Calculated properties

SiH₂F₂(ads) on Mo₅Si₃(110) with Si termination by rev-vdW-DF2 -> d_min(Si–Mo), adsorbate Si to surface Mo 2.52 angstrom, d_min(H–Mo), adsorbate H to surface Mo 1.78 angstrom, F–Si bond distance in the adsorbate 1.61 angstrom, Si–H bond distance in the adsorbate 1.68 angstrom